When the 90° Shockley partial in ZnTe (F-43m) (Burgers vector 1/6⟨112⟩, line along ⟨110⟩, glide plane (111), lowest core structure found, dipole array with cores 20 Å apart) is calculated with DFT (r2SCAN) (remark: not checked against measurements), the minimum relative change in atomic Voronoi volume at the Te core, relative to bulk is -3.8 % and the max[(V_Voronoi − V_bulk)/V_bulk] over atoms at the Te core is 8.0 %.
We ran DFT (r2SCAN) on the 90° Shockley partial dislocation in cubic aluminum antimonide (AlSb) (F-43m) (Burgers vector 1/6⟨112⟩, line along ⟨110⟩, glide plane (111), core structure: glide set, with the single-period reconstruction, dipole array with cores 21 Å apart) (remark: not checked against measurements) and found that its minimum relative change in atomic Voronoi volume at the Al core, relative to bulk is -5.5 % and its max[(V_Voronoi − V_bulk)/V_bulk] over atoms at the Al core is 5.7 %.
We ran DFT (r2SCAN) on the 30° Shockley partial dislocation in cubic indium arsenide (InAs) (F-43m) (Burgers vector 1/6⟨112⟩, line along ⟨110⟩, glide plane (111), core structure: glide set, with its core atoms paired along the line, dipole array with cores 21 Å apart) (remark: not checked against measurements) and found that its minimum relative change in atomic Voronoi volume at the As core, relative to bulk is -4.6 % and its max[(V_Voronoi − V_bulk)/V_bulk] over atoms at the As core is 8.7 %.
When the positive Frank partial dislocation in cubic boron arsenide (BAs) (F-43m) (Burgers vector 1/3⟨111⟩, line along ⟨110⟩, fault plane (111), core structure: 5/7 ring, with every atom fourfold, dipole array with cores 17 Å apart) is calculated with DFT (r2SCAN) (remark: not checked against measurements), the minimum relative change in atomic Voronoi volume at the As core, relative to bulk is -12.6 % and the max[(V_Voronoi − V_bulk)/V_bulk] over atoms at the As core is 18.5 %.
When the 60° 1/2⟨110⟩ dislocation in cubic palladium (Pd) (Fm-3m) (Burgers vector b = 1/2⟨110⟩, line direction ξ = ⟨110⟩, glide on (111), dipole supercell, d_core–core = 24 Å) is calculated with DFT (PBEsol) (remark: not checked against measurements), the (ΔV/V_bulk)_min of the atomic Voronoi cells at the core is -2.4 %, the maximum change in atomic Voronoi volume relative to bulk at the dislocation core is 6.2 % and the width of the edge displacement-difference profile between 25% and 75% of full slip is 9.8 Å.
When the 90° Shockley partial dislocation in cubic aluminum arsenide (AlAs) (F-43m) (Burgers vector 1/6⟨112⟩, line along ⟨110⟩, glide plane (111), core structure: glide set, with the single-period reconstruction, dipole array with cores 20 Å apart) is calculated with DFT (r2SCAN) (remark: not checked against measurements), the minimum relative change in atomic Voronoi volume at the As core, relative to bulk is -5.8 % and the max[(V_Voronoi − V_bulk)/V_bulk] over atoms at the As core is 5.3 %.
We ran DFT (PBEsol) on the 1/2⟨111⟩ 71° mixed dislocation in Ta (Im-3m) (Burgers vector 1/2⟨111⟩, line along ⟨111⟩, glide plane (110), dipole array with cores 23 Å apart) (remark: not checked against measurements) and found that its (ΔV/V_bulk)_min of the atomic Voronoi cells at the core is -4.3 %, its maximum change in atomic Voronoi volume relative to bulk at the dislocation core is 9.7 % and its width of the edge displacement-difference profile between 25% and 75% of full slip is 6.9 Å.
When the positive Frank partial dislocation in cubic indium phosphide (InP) (F-43m) ((111) stacking fault bounded by 1/3⟨111⟩ partials running along ⟨110⟩, minimum-energy core found, arrayed dipoles with a core-to-core spacing of 21 Å) is calculated with DFT (r2SCAN) (remark: not checked against measurements), the minimum relative change in atomic Voronoi volume at the P core, relative to bulk is -18.2 % and the max[(V_Voronoi − V_bulk)/V_bulk] over atoms at the P core is 12.2 %.
We ran DFT (r2SCAN) on the 90° Shockley partial dislocation on the basal plane in hexagonal zinc oxide (ZnO) (P63mc) (Burgers vector b = 1/3⟨1-100⟩, dislocation line ∥ ⟨11-20⟩, glide plane (0001), most stable core found, periodic dipole array, core–core distance 15 Å) (remark: not checked against measurements) and found that its minimum relative change in atomic Voronoi volume at the O core, relative to bulk is -4.5 % and its max[(V_Voronoi − V_bulk)/V_bulk] over atoms at the O core is 10.8 %.